DFT results

crystal  space group  case  functional  remark  result
Ca4Cd3CuO8  I4/mmm  -  AM05  -  density of states within about 0.4 eV of the Fermi level 0.168 states/eV per atom
Ti6Ir7Al16  #225  -  r²SCAN+rVV10  -  density of states within about 0.4 eV of the Fermi level 0.523 states/eV per atom
ScSi  #62  substitutional gallium impurity at the silicon site, site fraction 1/16  hybrid DFT (HSE06)  -  density of states within about 0.4 eV of the Fermi level 0.371 states/eV per atom
L12 VCo3  -  -  r²SCAN+SOC  -  density of states within about 0.4 eV of the Fermi level 0.794 states/eV per atom
RuPt4NiGe4  Amm2  neutral Ge vacancy (next to 6 Pt and 1 Ru), 30-atom cell  r²SCAN+SOC  -  density of states within about 0.4 eV of the Fermi level 0.482 states/eV per atom
Ga2AlNAs2  #8  -  hybrid DFT (HSE06)  -  density of states within about 0.4 eV of the Fermi level 0.013 states/eV per atom
Sn3CuO4  -  P substituting for O (next to 4 Sn) in a sheet, 1 in 16  hybrid DFT (HSE06)  -  density of states within about 0.4 eV of the Fermi level 0.231 states/eV per atom
Cu4In3Sn  #25  substitutional lead impurity at the indium site (site 2 of 3), site fraction 1/12  OFR2  -  density of states within about 0.4 eV of the Fermi level 0.324 states/eV per atom
Ti3Se2  I4/mmm  -  HSE06+D3(BJ)  -  density of states within about 0.4 eV of the Fermi level 0.371 states/eV per atom
Mg9InSn2  #123  -  rMS-RPBEl  -  density of states within about 0.4 eV of the Fermi level 0.388 states/eV per atom
Ga6N3As2Sb  #8  substitutional tin impurity at the gallium site (site 4 of 6), site fraction 1/18  optPBE-vdW  -  density of states within about 0.4 eV of the Fermi level 0.068 states/eV per atom
MgScPt4Si2  #38  neutral scandium on the platinum site (site 1 of 2), 24-atom host supercell  DFT (r2SCAN)  -  density of states within about 0.4 eV of the Fermi level 0.362 states/eV per atom
Mo2CrRuN4  #156  neutral vacant ruthenium site, 32-atom host supercell  DFT (LDA)  -  density of states within about 0.4 eV of the Fermi level 0.514 states/eV per atom
Mg9LaY2  #166  substitutional potassium impurity at the lanthanum site, site fraction 1/4  r²SCAN+SOC  -  density of states within about 0.4 eV of the Fermi level 0.791 states/eV per atom
NbVRh2In  #107  -  HISS  doubtful: the average over energy may be far from the value at the Fermi level itself, and can even change the other way  density of states within about 0.4 eV of the Fermi level 0.409 states/eV per atom
HfPdTe4  #164  substitutional phosphorus impurity at the tellurium site (next to 3 Pd), site fraction 1/16  hybrid DFT (HSE06)  -  density of states within about 0.4 eV of the Fermi level 0.233 states/eV per atom
MoRuRhCo  #25  -  DFT-PBEsol  -  density of states within about 0.4 eV of the Fermi level 0.883 states/eV per atom; energy of mixing from MoRu2Co and MoRh2Co in the Pmm2 structure -10.31 meV/atom
β-Mn-type Mo3Al2C  -  substitutional platinum impurity at the aluminum site, dopant: Pt, 6.25%  r²SCAN+SOC  doubtful: the cells may differ in a second way, such as a distortion that only some of them made, so their differences needn't come from the stated change  density of states within about 0.4 eV of the Fermi level 0.596 states/eV per atom
Fe2PtNi5  R3m  Ru substituting for Fe (next to 6 Fe and 6 Ni), 12.5% Ru  r²SCAN+rVV10  -  density of states within about 0.4 eV of the Fermi level 0.961 states/eV per atom; spin polarisation near the Fermi level -67.10 %; net spin moment of the cell 37.24 μB; largest spin moment on one atom 3.063 μB
IrCo7  #225  substitutional copper impurity at the cobalt site (next to 12 Co), site fraction 1/28  hybrid DFT (HSE06)  -  density of states within about 0.4 eV of the Fermi level 0.244 states/eV per atom; spin polarisation near the Fermi level -38.30 %; net spin moment of the cell 58.05 μB; largest spin moment on one atom 2.112 μB
hcp Co  P63/mmc  Ta substituting for Co, 1 in 36  DFT-PBEsol  -  density of states within about 0.4 eV of the Fermi level 0.999 states/eV per atom; spin polarisation near the Fermi level -44.36 %; net spin moment of the cell 52.29 μB; largest spin moment on one atom 1.676 μB
CrB-type NiB  -  substitutional oxygen impurity at the boron site, dopant: O, 8.33%  rMS-RPBEl  -  density of states within about 0.4 eV of the Fermi level 0.366 states/eV per atom
Mn2Co5Ni  #65  substitutional iron impurity at the manganese site, site fraction 1/8  DFT-PBEsol  -  density of states within about 0.4 eV of the Fermi level 1.492 states/eV per atom; spin polarisation near the Fermi level 35.64 %; net spin moment of the cell 20.66 μB; largest spin moment on one atom 2.432 μB
Au12CuIn3  Amm2  neutral In vacancy (site 2 of 2), 32-atom cell  HISS  -  density of states within about 0.4 eV of the Fermi level 0.248 states/eV per atom